DFT results

- V_O with added H near the a-ZrO2/a-Al2O3 interface, d_int = 0.1 Å (in a-Al2O3, from interface #1): DFT (r2SCAN) (remark: one site in one model; the glass itself may hold the carrier; the same calculation in HSE06 missed its lab check) (0/-1) charge transition level above the a-ZrO2 VBM 3.95 eV
- oxygen vacancy with 2 incorporated hydrogen atoms near the interface of amorphous ZrO2 on amorphous SiO2, d_int = 1.2 Å (in a-ZrO2, from interface #1): DFT (r2SCAN) (remark: one site in one model; a metastable level in HSE06; the passivant doesn't stay bonded at the defect; the same calculation in HSE06 missed its lab check) (+3/+2) charge transition level above the a-ZrO2 VBM 1.17 eV